Calculated properties

Ni_Si at the (011) twin boundary in C54 TiSi2, areal solute density 1/1.13 nm⁻², indices referred to a cell with a < b < c / PBEsol (remark: not checked against measurements) / solute segregation energy to the energetically preferred site from a substitutional site in bulk TiSi2 (negative if bound): -0.53 eV